Calculations on Nb on C's site in 4H-SiC (P63mc) (4H polytype, quasi-cubic (k) C site, charge +2, 1 unpaired electron, Nb relaxed off the site, no free-carrier scattering, 1e20 defects/cm³) with HSE06 (partly with r²SCAN force constants) + T-matrix and Boltzmann transport (remark: the same calculation in r2SCAN missed its lab check on dopants that give free carriers; the defect's scattering is probably a little low; leaves out scattering by the defect's spin or reorientation; from a small supercell, whose images affect the defect strongly) yield a mean phonon-defect scattering rate (2 THz) of 1.1 ns⁻¹, a mean phonon-defect scattering rate (3 THz) of 8.8 ns⁻¹, a mean phonon-defect scattering rate (4 THz) of 110 ns⁻¹, a mean phonon-defect scattering rate (6 THz) of 190 ns⁻¹, a mean phonon-defect scattering rate (8 THz) of 210 ns⁻¹ and a mean phonon-defect scattering rate (12 THz) of 230 ns⁻¹.
Calculations on Sb on In's site in ZnInGaO4 (R3m) (ordered model, charge +2, no free-carrier scattering, 1e20 defects/cm³) with HSE06 (partly with r²SCAN force constants) + T-matrix and Boltzmann transport (remark: the same calculation in r2SCAN missed its lab check on dopants that give free carriers; the defect's scattering is probably a little low; the real, disordered material conducts heat much less well) yield a mean phonon-defect scattering rate (0.5 THz) of 0.011 ns⁻¹, a mean phonon-defect scattering rate (1 THz) of 0.15 ns⁻¹, a mean phonon-defect scattering rate (1.5 THz) of 0.68 ns⁻¹, a mean phonon-defect scattering rate (2 THz) of 2.5 ns⁻¹, a mean phonon-defect scattering rate (3 THz) of 55 ns⁻¹ and a mean phonon-defect scattering rate (4 THz) of 74 ns⁻¹.
With PBEsol (partly with r²SCAN force constants) + T-matrix and Boltzmann transport, we obtain for substitutional Y on the Zn site in B4 ZnO (+1 charge state, 1 × 10²⁰ defects per cm³, excluding phonon scattering by free carriers) (remark: the same calculation in r2SCAN missed its lab check on dopants that give free carriers; the defect's scattering is probably a little low; the longest shear waves are probably too slow) a mean phonon-defect scattering rate (0.5 THz) of 0.33 ns⁻¹ and a mean phonon-defect scattering rate (1 THz) of 5.5 ns⁻¹.
Calculations on Hf on Si's site in β-Si3N4 (P63/m) (neutral, 1e20 defects/cm³) with HSE06 (partly with r²SCAN force constants) + T-matrix and Boltzmann transport (remark: the same calculation in r2SCAN missed its lab check; this method makes the pure crystal's conductivity far too high) yield a mean phonon-defect scattering rate (2 THz) of 17 ns⁻¹, a mean phonon-defect scattering rate (3 THz) of 510 ns⁻¹, a mean phonon-defect scattering rate (4 THz) of 410 ns⁻¹, a mean phonon-defect scattering rate (6 THz) of 120 ns⁻¹, a mean phonon-defect scattering rate (8 THz) of 150 ns⁻¹ and a mean phonon-defect scattering rate (12 THz) of 130 ns⁻¹.
With r²SCAN + T-matrix and Boltzmann transport, we obtain for substitutional P on the O site in monoclinic Ga2O3 (O site (CN = 3, 2 tetrahedral Ga neighbors), Q = -1, P off-site after relaxation, w/o free-carrier scattering, defect conc. 1E20/cm3) (remark: this method missed its lab check on dopants that give free carriers; the defect's scattering is probably a little low) a mean phonon-defect scattering rate (1.5 THz) of 10 ns⁻¹, a mean phonon-defect scattering rate (2 THz) of 78 ns⁻¹, a mean phonon-defect scattering rate (3 THz) of 110 ns⁻¹, a mean phonon-defect scattering rate (4 THz) of 100 ns⁻¹ and a mean phonon-defect scattering rate (6 THz) of 95 ns⁻¹.
With PBEsol (partly with r²SCAN force constants) + T-matrix and Boltzmann transport, we obtain for As on N's site in wurtzite AlN (P63mc) (charge +1, 1 unpaired electron, no free-carrier scattering, 1e20 defects/cm³) (remark: the same calculation in r2SCAN missed its lab check on dopants that give free carriers; the defect's scattering is probably a little low; leaves out scattering by the defect's spin or reorientation; from a small supercell, whose images affect the defect strongly; sensitive to a small gap between the defect's levels) a mean phonon-defect scattering rate (2 THz) of 20 ns⁻¹, a mean phonon-defect scattering rate (3 THz) of 440 ns⁻¹, a mean phonon-defect scattering rate (4 THz) of 400 ns⁻¹, a mean phonon-defect scattering rate (6 THz) of 170 ns⁻¹, a mean phonon-defect scattering rate (8 THz) of 180 ns⁻¹ and a mean phonon-defect scattering rate (12 THz) of 160 ns⁻¹.
With HSE06 (partly with r²SCAN force constants) + T-matrix and Boltzmann transport, we obtain for Al in an interstitial position in c-BN (+3 charge state, 1 × 10²⁰ defects per cm³, excluding phonon scattering by free carriers) (remark: the same calculation in r2SCAN missed its lab check on dopants that give free carriers; the defect's scattering is probably a little low) a mean phonon-defect scattering rate (3 THz) of 0.53 ns⁻¹, a mean phonon-defect scattering rate (4 THz) of 1.8 ns⁻¹, a mean phonon-defect scattering rate (6 THz) of 11 ns⁻¹, a mean phonon-defect scattering rate (8 THz) of 62 ns⁻¹, a mean phonon-defect scattering rate (12 THz) of 320 ns⁻¹ and a mean phonon-defect scattering rate (16 THz) of 320 ns⁻¹.
With PBEsol (partly with r²SCAN force constants) + T-matrix and Boltzmann transport, we obtain for I on C's site in C (Fd-3m) (charge +1, no free-carrier scattering, 1e20 defects/cm³) (remark: the same calculation in r2SCAN missed its lab check on dopants that give free carriers; from a small supercell, whose images affect the defect strongly; the force constants are rough) a mean phonon-defect scattering rate (4 THz) of 25 ns⁻¹, a mean phonon-defect scattering rate (6 THz) of 890 ns⁻¹, a mean phonon-defect scattering rate (8 THz) of 120 ns⁻¹, a mean phonon-defect scattering rate (12 THz) of 110 ns⁻¹, a mean phonon-defect scattering rate (16 THz) of 150 ns⁻¹ and a mean phonon-defect scattering rate (24 THz) of 170 ns⁻¹.